First-principles data

[G0W0@ωB97X-D3(BJ)//ωB97X-D3(BJ)] gaseous Ga(NEt2)2, name: bis(diethylamido)gallium (remark: not checked against measurements): IE of occupied level 31, numbered from the top with degenerate levels merged = 27.2 eV